## AgMnS2 [C2/m], (10-1) surface, ending in S over AgMn
r²SCAN results
work function φ: 5.16 eV

## Cu3PSe3S [Cm], Cu vacancy, site 2a at 0 0 0
HSE results
(0/1−) level relative to the valence band maximum: 0.04 eV
(0/1−) level's depth below the conduction band minimum: 1.09 eV

## K2GeSe3 [P-1], Ge vacancy
r2SCAN+rVV10 with HSE06 band edges results
unpaired-electron count n_unp at a net charge of +2: 0.00
unpaired-electron count n_unp at a net charge of +1: 1
unpaired-electron count n_unp at a net charge of 0: 0.00
unpaired-electron count n_unp at a net charge of -2: 0.00

## CaGeO3 perovskite [Pnma], Al on Ge's site
r2SCAN with HSE06 band edges results
ZPL energy for electron capture by the 0 charge state: 3.02 eV
Franck–Condon relaxation energy on electron trapping by the 0 charge state: 0.96 eV
average vibrational quantum for electron capture by a centre of charge 0: 65 meV
lower-bound estimate of the Huang–Rhys parameter S for electron trapping in charge state 0: 14.7
classical barrier for electron capture by multiphonon emission at a center of charge 0: 1.10 eV
emission peak energy for radiative electron capture in charge state 0: 2.06 eV

## barium germanide (Ba7Ge6) [Pnma], (121) slab, terminated by a half-occupied layer of Ba4Ge4 over Ba3Ge
r²SCAN results
half the trace of the surface stress tensor (tensile positive): 0.4 N/m

## FeSi1−xRhx (x = 0.5) [Pm-3m], random solid solution
r²SCAN results
remark: The cell didn't keep the structure that is given, since its atoms moved up to 1.6 Å from their sites and it was strained by 10%, so its values are those of a distorted form
formation energy: -0.19 eV per atom

## GdAlxSc1−xO3 (x = 0.875) [Pnma], random solid solution
HSE results
calculated band gap: 6.78 eV

## gadolinium aluminum silicide (GdAl2Si2) [P-3m1], (10-11) slab, terminated by Al over Si
r²SCAN results
half the trace of the surface stress tensor (tensile positive): 0.1 N/m